First-principles data

Crystal & Space group & Case & Functional & Energy relative to the unstrained cell [meV/atom] & Mean in-plane stress, positive in tension [GPa] \\
\hline
RuCo3 & R-3m & -3% biaxial strain in the (0001) plane, other dimensions held & SevenNet-l3i5 (machine-learned potential) & 38.22 & -19.00 \\